{"formula": "YCo₄Sn₂Ge₄", "sg": "I-42m", "case": "(001) slab, 4.2 Å film", "xc": "HSE06", "density of states within about 0.2 eV of the Fermi level [states/eV per atom]": 0.467}
{"formula": "Ti₄CoSn", "sg": "P4/mcc", "case": "(101) slab, 6.0 Å film", "xc": "PBEsol", "density of states within about 0.2 eV of the Fermi level [states/eV per atom]": 1.577}
{"formula": "LaIrAl₂", "sg": "Cmcm", "case": "(001) slab, 11.0 Å film", "xc": "vdW-DF-C09", "density of states within about 0.2 eV of the Fermi level [states/eV per atom]": 0.596}
{"formula": "Cu4Al", "sg": "P-3m1", "case": "(10-10) surface, 9.1 Å film", "xc": "r2SCAN", "density of states within about 0.2 eV of the Fermi level [states/eV per atom]": 0.309}